NbTe₄ (niobium tetratelluride) (space group C2/c), In-on-Nb substitution, 1 in 6
functional: DFT-HSE06
calculated gap between filled and empty levels: 0.000 eV

Ni-Cu compound Ni₃Cu (space group R3̄m), (112̄0) surface, 7.4 Å film
functional: BEEF-vdW
calculated band gap: 0.00 eV